Calculated properties

blossite (V2Cu2O7)
functional: r²SCAN+U
calculated smallest direct gap: 1.45 eV

Hf3GeO8 [No. 29]
functional: HSE06
calculated bandgap energy: 5.29 eV

RaHgSe2 [Pmc21]
functional: r²SCAN+rVV10
crystal density: 7.39 g/cm3
decomposition energy ΔE_d (compound minus competing phases): -7 meV/atom
cohesion energy: 3.26 eV/atom

GaCuIr4Mn2 [No. 166]
functional: r²SCAN
net magnetic moment μ: 0.00 μB/atom

RuCsO3 [No. 187]
functional: HSE06
E_g (HSE06): 2.52 eV

TcZrSi [No. 189]
functional: r²SCAN
average volume per atom: 16.0 A^3/atom

NbTlLi6O6 [No. 166]
functional: r²SCAN
net magnetic moment μ: 0.00 μB/atom

BiPbAc2Sb3 [No. 115]
functional: r²SCAN+rVV10
formation energy: -0.80 eV/atom